Calculated properties

Within transition-state theory on HSE06-D3(BJ)//r2SCAN+rVV10, the reaction O-H* + HfCpCl3 → O-Hf(C5H5)Cl2* + HCl (HfCpCl3 = trichloro(cyclopentadienyl)hafnium) at a full inhibitor layer of aniline (bound by aniline + OH* → C6H6N* + H2O; 4.2 per nm²), less one molecule per cell, on amorphous HfO<sub>2</sub> surface bearing 6.7 OH groups per nm² (supercell area 1.19 nm², p<sub>gas</sub> = 10 Pa) (remark: not checked against measurements; from a constrained structure, not a true saddle; one patch of a glass that a learned potential made; other bonds change too; the true top may be higher; with estimated vibrations) is found to have a log10 of net reaction events per site per second at 150 °C, disregarding competing reactions of -5.4, a log10 of net reaction events per site per second at 250 °C, disregarding competing reactions of -5.0 and a log10 of net reaction events per site per second at 350 °C, disregarding competing reactions of -4.6.